Computed values

compound & symmetry & case & functional & remark & energy barrier for dissociating gaseous N2 on the surface (r²SCAN) [eV] \\
\hline
Hf2Ni2Sn & P42/mnm & (101) surface & r2SCAN meta-GGA & on (101) & 0.00 \\
CrB-type yttrium monosilicide (0 1 0) & - & - & r2SCAN meta-GGA & on (010) & 0.00 \\